Computed values

[DD-RSH-CAM] ferroelectric lithium niobate, Mo_Li defect (remark: an unsure finite-size correction; a charge may not be stable): zero-phonon line energy E_ZPL for capture of a hole by the defect with charge +4 = 3.18 eV, E_rel (h⁺ capture at q = +4) = 1.53 eV, average vibrational quantum for hole capture by a center of charge +4 = 74 meV, lower limit on the Huang–Rhys factor for hole capture by a center of charge +4 = 20.6, classical barrier for nonradiative hole capture in charge state +4 = 0.45 eV, PL band maximum ħω_max for radiative capture of a VBM hole in charge state +4 = 1.66 eV
[HSE06] zinc-blende cadmium sulphide, P_S defect (remark: a charge may not be stable; not checked against measurements): ZPL of the conduction-band-to-defect transition (initial charge state 0) = 1.28 eV, relaxation energy for electron capture in charge state 0 = 0.44 eV, mean phonon energy of the q → q − 1 electron-capture transition with q = 0 = 25 meV, HR factor S, lower limit (e⁻ capture, charge state 0) = 17.5, classical barrier for electron capture by multiphonon emission at a center of charge 0 = 0.41 eV, peak photon energy emitted if electron capture by the 0 charge state is radiative = 0.84 eV
[HSE06] beta-silicon nitride, B_Si defect (remark: not checked against measurements): ZPL of the conduction-band-to-defect transition (initial charge state 0) = 4.96 eV, relaxation energy for electron capture in charge state 0 = 0.89 eV, mean phonon energy of the q → q − 1 electron-capture transition with q = 0 = 93 meV, HR factor S, lower limit (e⁻ capture, charge state 0) = 9.6, classical barrier for electron capture by multiphonon emission at a center of charge 0 = 4.62 eV, peak photon energy emitted if electron capture by the 0 charge state is radiative = 4.07 eV
[DD-RSH-CAM] indium gallium zinc oxide (R3m), Sr_In defect (remark: a lower state may be missing; this method missed its lab check on levels): ZPL of the conduction-band-to-defect transition (initial charge state 0) = 2.80 eV, relaxation energy for electron capture in charge state 0 = 1.22 eV, mean phonon energy of the q → q − 1 electron-capture transition with q = 0 = 43 meV, HR factor S, lower limit (e⁻ capture, charge state 0) = 28.3, classical barrier for electron capture by multiphonon emission at a center of charge 0 = 0.52 eV, peak photon energy emitted if electron capture by the 0 charge state is radiative = 1.58 eV
[r2SCAN with HSE06 band edges] cubic Y2O3 (Ia-3), Pt on Y's site, on the 24d site with 6 O neighbours at a mean 2.28 Å (remark: a charge may not be stable): ZPL of the conduction-band-to-defect transition (initial charge state 0) = 3.02 eV, relaxation energy for electron capture in charge state 0 = 1.36 eV, mean phonon energy of the q → q − 1 electron-capture transition with q = 0 = 45 meV, classical barrier for electron capture by multiphonon emission at a center of charge 0 = 0.51 eV, PL FWHM (300 K, electron capture, initial charge 0) = 0.69 eV
[DD-RSH-CAM] 1T-hafnium disulfide (P-3m1), P_S defect (remark: this method missed its lab check on levels): ZPL of the conduction-band-to-defect transition (initial charge state 0) = 1.37 eV
[HSE06] zinc-blende aluminum arsenide, Hf_Al defect (remark: this method missed its lab check on levels): zero-phonon line energy E_ZPL for capture of a hole by the defect with charge 0 = 1.78 eV, E_rel (h⁺ capture at q = 0) = 0.15 eV, average vibrational quantum for hole capture by a center of charge 0 = 34 meV, lower limit on the Huang–Rhys factor for hole capture by a center of charge 0 = 4.3, classical barrier for nonradiative hole capture in charge state 0 = 4.55 eV, PL band maximum ħω_max for radiative capture of a VBM hole in charge state 0 = 1.64 eV
[r2SCAN with HSE06 band edges] InAl7N8 (Cm), P on N's site, an ordered alloy, on the 2a site with 4 Al neighbours at a mean 1.94 Å: ZPL of the conduction-band-to-defect transition (initial charge state +1) = 3.54 eV, relaxation energy for electron capture in charge state +1 = 0.79 eV, mean phonon energy of the q → q − 1 electron-capture transition with q = +1 = 61 meV, HR factor S, lower limit (e⁻ capture, charge state +1) = 13.0, classical barrier for electron capture by multiphonon emission at a center of charge +1 = 2.38 eV, PL FWHM (300 K, electron capture, initial charge +1) = 0.57 eV